Al₂Au₆Cu(010) surface (Fmmm), 11.2 Å thick film
functional: DFT (PBEsol)
DOS near E_F (about ±0.2 eV): 0.293 states/eV per atom

USiSe (I4/mmm)
functional: DFT-LDA
DOS near E_F (about ±0.2 eV): 1.651 states/eV per atom
spin polarization near E_F: 63.14 %
largest local spin magnetic moment μ_spin: 1.318 μ_B

Nb2PdSi2 (P4/mbm), (100) surface, 12.8 Å film
functional: HISS
DOS near E_F (about ±0.2 eV): 0.403 states/eV per atom

MoTaW, thin (100)-oriented layer, roughly 13 angstroms thick
functional: HSE06 hybrid DFT
DOS near E_F (about ±0.2 eV): 0.625 states/eV per atom

LaAg4Al2, (100) film, about 10 Å thick (on the ordered crystal's own axes), with Au for the outermost Ag
functional: HSE06 hybrid DFT
remark: doubtful
DOS near E_F (about ±0.2 eV): 0.396 states/eV per atom

Ba₃Cl₂Sn(010) surface (Immm), 9.9 Å thick film
functional: MS-B86bl
DOS near E_F (about ±0.2 eV): 0.240 states/eV per atom

tetragonal CoO₆Sr₂W(100) surface, 11.0 Å thick film
functional: DFT (PBEsol)
remark: not the ground state
DOS near E_F (about ±0.2 eV): 0.338 states/eV per atom
spin polarization near E_F: -99.77 %
largest local spin magnetic moment μ_spin: 2.405 μ_B

Ni₂PtW(100) surface (I-4m2), 7.3 Å thick film
functional: vdW-DF-C09
DOS near E_F (about ±0.2 eV): 0.799 states/eV per atom

Nb₆Ti₂Zr (C2/m)
functional: HSE12s
DOS near E_F (about ±0.2 eV): 1.244 states/eV per atom

CN₅Nb₄Ta₂(100) surface (C2/m), 11.3 Å thick film
functional: r²SCAN+SOC
DOS near E_F (about ±0.2 eV): 0.289 states/eV per atom

VO2 (P-1), (010) surface, 10.0 Å film
functional: DFT (PBEsol)
DOS near E_F (about ±0.2 eV): 0.403 states/eV per atom
spin polarization near E_F: 92.01 %
largest local spin magnetic moment μ_spin: 1.292 μ_B

beta-Nb2C (P-31m), (10-10) surface, 6.2 Å film
functional: HSE06 hybrid DFT
DOS near E_F (about ±0.2 eV): 0.317 states/eV per atom

Au₃CaZn₃, thin (0001)-oriented layer, ~10 Å thick, indexed on the ordered crystal's axes
functional: DFT-LDA
DOS near E_F (about ±0.2 eV): 0.341 states/eV per atom

Os₂PuSi₂ (I4/mmm)
functional: r2SCAN meta-GGA
DOS near E_F (about ±0.2 eV): 0.760 states/eV per atom
spin polarization near E_F: 19.56 %
largest local spin magnetic moment μ_spin: 4.956 μ_B

MgRh₂Ta(110) surface (P4/mmm), 8.6 Å thick film
functional: r2SCAN meta-GGA
DOS near E_F (about ±0.2 eV): 0.547 states/eV per atom

HfNb2Ga2 (P4/mbm), (100) surface, 10.5 Å film
functional: HSE06 hybrid DFT
DOS near E_F (about ±0.2 eV): 0.716 states/eV per atom